Formula, Case, Functional, Remark, Initial-state In 1s core-level binding energy shift relative to the In average in the defect-free film [eV], Initial-state indium 1s core-electron binding energy minus that of the same atom without the defect [eV]
amorphous 5:1:6 indium-gallium-zinc oxide, "In atom (with a share of the trapped electrons; neighbours O at 2.17, 2.19, 2.20, 2.27 and 2.38 Å; nearest metal Zn at 2.71 Å; 2.01 Å from the defect) at an O vacancy holding one H (charge -1; as H on metal; the missing O was bonded to 1 In, 1 Ga and 2 Zn; nearest metals Ga at 1.5 Å, Zn at 1.9 Å, In at 2.0 Å, Zn at 2.7 Å and Zn at 2.8 Å)", DFT (r2SCAN), "not checked against measurements; a learned potential made the glass; it may ionize in a larger cell; metals trap two of the electrons, and in HSE06 such forms are almost never as stable as charge +1; without the cell's charged background, about 0.2 eV higher per unit of positive charge; with the core hole its sign may differ", 0.31, 0.39
amorphous In-Ga-Zn oxide (In:Ga:Zn = 3:2:1), "In atom (bonded to 5 O; to 6 O without the defect; 2.30 Å from the defect) at an O vacancy holding one H (charge -1; as H on metal; the missing O was bonded to 2 In and 1 Ga; nearest metals Ga at 1.9 Å, In at 2.3 Å, In at 2.3 Å, In at 3.3 Å and In at 3.5 Å)", DFT (r2SCAN), "not checked against measurements; a learned potential made the glass; it may ionize in a larger cell; metals trap two of the electrons, and in HSE06 such forms are almost never as stable as charge +1; without the cell's charged background, about 0.2 eV higher per unit of positive charge; with the core hole its sign may differ", 0.04, -0.05
"indium gallium oxide (amorphous, 1 In per 5 Ga)", "In atom (bonded to 7 O; to 6 O without the defect; 2.68 Å from the defect) at interstitial H (charge -1; as a hydroxyl; nearest metals Ga at 2.6 Å, In at 2.7 Å, Ga at 2.8 Å, Ga at 3.1 Å and Ga at 3.2 Å)", DFT (r2SCAN), "not checked against measurements; a learned potential made the glass; metals trap two of the electrons, and in HSE06 such forms are almost never as stable as charge +1; includes a lasting rearrangement of the glass; without the cell's charged background, about 0.2 eV higher per unit of positive charge; with the core hole its sign may differ", -0.17, 0.02
"indium gallium oxide (amorphous, 1 In per 2 Ga)", "In atom (bonded to 5 O and 1 H; to 5 O without the defect; 2.45 Å from the defect) at interstitial H (charge -1; as H on metal; nearest metals Ga at 1.7 Å, In at 1.9 Å, In at 2.4 Å, Ga at 2.9 Å and Ga at 3.4 Å)", DFT (r2SCAN), "not checked against measurements; a learned potential made the glass; usually not the lowest form at this charge; without the cell's charged background, about 0.2 eV higher per unit of positive charge; with the core hole its sign may differ", 0.48, -0.07